r2SCAN+rVV10 gives the aluminum phosphide (100)/t-ZrO<sub>2</sub>(001) interface a work of separation of 1.45 J/m^2, a d<sub>min</sub> (film–substrate) of 1.69 Å and an interface dipole Δ of 1.59 eV.